According to DFT (r2SCAN), hexagonal Ag2 Mg1 Sr1 (P63/mmc) has a mean Bader basin volume (Sr) of 22.4 Å³, a mean Bader basin volume (Mg) of 10.4 Å³ and a mean Bader basin volume (Ag) of 35.8 Å³.